## CoPdO3 (R-3), neutral O interstitial, 40-atom cell, from the pure elements
DFT-HSE06 results
remark: doubtful: it includes the strain energy of another functional's geometry
formation energy: 1.94 eV

## ordered Si₀.₅Sn₀.₅ (Pmm2), neutral Si vacancy (VSi) (site 3 of 6), 24-atom host supercell
optB86b-vdW results
calculated E_LUMO − E_HOMO: 0.000 eV

## Bi₂Te₂O₇ (C2/m)
DFT-r2SCAN results
remark: doubtful
directionally averaged hole effective mass (harmonic mean): 1.515 mₑ

## nickel tin antimonide (Ni₃Sn₂Sb) (Cmcm)
MACE-MPA-0 (machine-learned potential) results
cell volume per atom: 17.6 A^3/atom

## SnCdAg₂S₂Se₂ (Fmm2), As substitutional on S (AsS), on 1 of 8 sublattice sites
SevenNet-0 (machine-learned potential) results
substitutional energy: 0.93 eV

## Pt4CoNi3Ga4 (P-1)
PET-OMat-S (machine-learned potential) results
cell volume per atom: 13.7 A^3/atom

## GeSi5 (P2/c), (001) surface, 12.3 Å film, hydrogen-capped
DFT-HSE06 results
electron affinity χ: 3.63 eV

## Ca2Ir3AuGe4 (P-4m2), neutral Ca vacancy, 40-atom cell
DFT-r2SCAN results
mean density of states in a window of roughly ±0.4 eV centred on E_F: 0.533 states/eV per atom